DFT results

Zn$_2$Ti$_3$N in P4$_1$32, #213, (001) surface, film 5.1 angstroms in thickness | HSE06 | vacuum work function 3.67 eV
Co$_2$Fe$_6$N in I4/mmm, #139, (101) surface, film 4.1 angstroms in thickness | HSE06 | vacuum work function 4.51 eV
Bi$_3$Sn$_2$Au$_4$ in C2/m, #12, (010) surface, film 6.3 angstroms in thickness | PBEsol | vacuum work function 4.29 eV
AuO in I4$_1$/a, #88, (110) surface, film 12.0 angstroms in thickness | HSE06 | vacuum work function 6.46 eV
InAuPdLa in R3m, #160, (11$\bar{2}$0) surface, film 7.1 angstroms in thickness | PBEsol | vacuum work function 3.27 eV
TiCoNi2Al2, (010) film, about 12 Å thick (on the ordered crystal's own axes), with Ge for the outermost Al | HSE06 | vacuum work function 4.84 eV
AuPdSc$_2$ in P4/mmm, #123, (110) surface, film 7.0 angstroms in thickness | HSE06 | vacuum work function 3.48 eV
Al$_5$Co$_2$ in R$\bar{3}$m, #166, (11$\bar{2}$0) surface, film 6.9 angstroms in thickness | PBEsol | vacuum work function 4.20 eV
Ti6BP2 in P-62m, (10-10) surface, 5.6 Å film | r²SCAN | vacuum work function 3.91 eV
AlZnBaSi$_2$ in I$\bar{4}$m2, #119, (100) surface, film 8.9 angstroms in thickness | LDA | vacuum work function 3.63 eV
ordered Ba$_{0.75}$Sr$_{0.25}$ in Cmcm, #63, (001) surface, film 10.3 angstroms in thickness | HSE12s | vacuum work function 2.41 eV
In$_3$Ru in P4$_2$/mnm, #136, (100) surface, film 10.5 angstroms in thickness | HSE12s (remark: doubtful: the run may have ended in a false, metastable or unconverged electronic or spin state) | vacuum work function 4.02 eV
Ni3Cu2Ga in Cmmm, (100) surface, 11.0 Å film | r²SCAN | vacuum work function 4.80 eV
NiPd$_3$, film, in (0001) orientation,, approximately 9 Å thick | LDA | vacuum work function 5.48 eV
Fe$_2$MoV in P4/mmm, #123, (110) surface, film 3.9 angstroms in thickness | r²SCAN (remark: doubtful) | vacuum work function 4.00 eV
NiCuAl3 in R3m, (11-20) surface, 4.2 Å film | HSE06 | vacuum work function 4.42 eV
MnTe$_2$ in P$\bar{3}$m1, #164, 2D sheet, 3 layers thick | HSEsol (remark: doubtful: this k-mesh is coarse for a metal) | vacuum work function 5.17 eV
CoIrGe$_4$ in P4/mmm, #123, (101) surface, film 13.3 angstroms in thickness | OFR2 | vacuum work function 4.66 eV
YPd2Si in P63/mmc, (10-10) surface, 14.7 Å film | PBEsol | vacuum work function 3.60 eV
NiAs-type SnIr, (110) surface, film 10.4 angstroms in thickness | PBEsol+SOC | vacuum work function 4.47 eV
Ru$_5$TaTi$_4$ in P4/mmm, #123, (110) surface, film 6.5 angstroms in thickness | r²SCAN+SOC | vacuum work function 4.62 eV
ordered NiSe$_{0.5}$S$_{1.5}$, P$_\text{Se}$ defect in a sheet, substitution level 1/6 | PBEsol (remark: doubtful) | vacuum work function 5.56 eV
AlCr in Pnma, #62, (010) surface, film 4.1 angstroms in thickness | MGGAC (remark: doubtful) | vacuum work function 4.64 eV
NbPd4 in I4/m, (100) surface, 12.5 Å film | HSE06 | vacuum work function 4.24 eV
Nb3Ni5Sb5 in C2, (100) surface, 9.2 Å film | HISS+SOC | vacuum work function 4.53 eV
CaNbO3 in R3c, (11-20) surface, 5.6 Å film | PBEsol | vacuum work function 2.79 eV
Ni$_2$LaGeSb in P4/nmm, #129, (110) surface, film 8.6 angstroms in thickness | PBEsol | vacuum work function 4.07 eV
CaAs$_2$ in P2$_1$/m, #11, (010) surface, film 7.5 angstroms in thickness | BLYP+D3(BJ) | vacuum work function 3.47 eV
In$_2$ZnPd$_2$, film, in (100) orientation,, ≈10-Å-thick layer with the outermost In substituted by Tl, indices in the ordered crystal's lattice basis | r²SCAN | vacuum work function 4.27 eV
Sc$_4$Y in I4/m, #87, (110) surface, film 20.7 angstroms in thickness | LDA | vacuum work function 3.22 eV
Hf2MoZn2 in Cmmm, (100) surface, 5.4 Å film | r²SCAN+SOC | vacuum work function 3.90 eV
RhTa in Pmma, #51, (001) surface, film 9.6 angstroms in thickness | r²SCAN | vacuum work function 4.57 eV